crystal	symmetry	case	method	result
Ru3NbGe2	P4/mmm, tetragonal	-	r2SCAN	lattice constant a 3.005 Å; lattice constant c 9.492 Å; density 10.49 g/cm³; mean distance to the nearest neighbour 2.607 Å; shortest distance between two atoms 2.563 Å
Fe2NaK3O8	P-3m1, trigonal	Rh at the Fe position, 1 out of 6	PBEsol	net spin moment of the cell 11 μB; largest spin moment on one atom 1.225 μB